Simulation summary

Rb2CaSn2Se4 in C2/m, (010) surface, 4.2 Å film
functional: HSE06 hybrid DFT
ionization potential: 4.95 eV

glaserite-type K<sub>3</sub>YbV<sub>2</sub>O<sub>8</sub>
functional: HSE06 hybrid DFT
remark: doubtful; 4f levels left out
computed largest E<sub>g</sub> near the Fermi energy: 4.848 eV